DFT results

crystal & symmetry & case & functional & remark & result \\
\hline
CrTi$_{3}$Te$_{6}$ & C2/m, #12 & wavelength: 633, thickness: 10 & r2SCAN, for the best-conducting or the mean polarisation & above a zero of ε1 at 0.76 eV that is too damped to count & energy of the lowest plasmon for the best-conducting or the mean polarisation 17.34 eV \\
HgCd4S5 & R3m & - & strained cells' levels (r2SCAN, without spin-orbit coupling) & - & holes' deformation potential 2.2 eV \\
B2 NdMg & - & - & r²SCAN & - & plasma energy in r2SCAN 3.44 eV; resistivity at 300 K of a square wire 8 nm wide in r2SCAN 70.5 μΩ cm; phonon-limited resistivity at 77 K by Ziman's formula in r2SCAN 12.13 μΩ cm; Drude lifetime of the electrons at 300 K in r2SCAN 6.8 fs; rise of the phonon-limited resistivity with temperature at 300 K in r2SCAN 0.348 % per K; ratio of the highest to the lowest resistivity by direction in r2SCAN 1.00 \\
stannite Cu2ZnSiTe4 & I-42m & - & r²SCAN & - & lattice thermal conductivity in its best direction at 300 K by the Boltzmann equation in r2SCAN 9.20 W/(m K) \\